Computed values

formula	space group	system	method	remark	result	observed
CoCl2	-	two-dimensional (2D) nanosheet	HSE06	-	calculated E_gap 3.90 eV	-
CdTi2	I4/mmm	-	PBE	-	crystallographic density Dx 6.246 g/cm³; ⟨dNN⟩ 2.831 Å; length of lattice vector a 2.862 Å; c-axis length 13.52 Å; avg. NN distance at the Ti site (12 neighbors) 2.939 Å	a = 2.865 Å (C11b)
HfSiSe	P4/nmm	+2% biaxial strain parallel to (001), zero out-of-plane strain	PBEsol	without LO-TO splitting	highest-frequency Γ mode without LO–TO splitting 324 cm^-1	-
rhombohedral TiBaO3	-	biaxially strained by -1.6% in the (10-10) plane	SCAN	doubtful	hole effective mass (harmonic mean over directions) 1.232 m0	-
L12-ordered PtFe3	-	-	r2SCAN	-	magnetization M 2.32 μB per atom	saturation moment per atom = 2.24 μB (Cu3Au type, 0 K, ordered state)
SnCdCaH2	P3m1	-	PBE	-	calculated E_gap 0.00 eV	-
Au3In3N2Bi2	P4mm	-	PBEsol	-	electronic density of states near the Fermi level (within about 0.2 eV) 0.437 states/eV per atom	-
Mo2C	Fd-3m	using the Ti2C cell parameters	WC	-	electronic density of states near the Fermi level (within about 0.4 eV) 0.606 states/eV per atom	-
WZrC2	P-6m2	+2.4% biaxial strain parallel to (0001), zero out-of-plane strain	r2SCAN	-	electronic density of states near the Fermi level (within about 0.2 eV) 0.600 states/eV per atom; mean carrier speed at the Fermi energy 2.917 10⁵ m/s; strain energy 25.41 meV atom⁻¹; average of the two in-plane principal stresses (tension taken as positive) 13.91 GPa	-
PtPdSi	P3m1	-	TPSS	doubtful: it includes the strain energy of another functional's geometry	formation energy from the elements -0.59 eV atom⁻¹	-
BiPbFeSr	I4/mmm	-	MACE-MPA-0 (machine-learned potential)	not the ground state	formation energy from the elements -0.04 eV atom⁻¹	-
InPt2YP	P4/nmm	-	PET-MAD-S 1.6 (machine-learned potential)	without LO-TO splitting	highest-frequency Γ mode without LO–TO splitting 308 cm^-1	-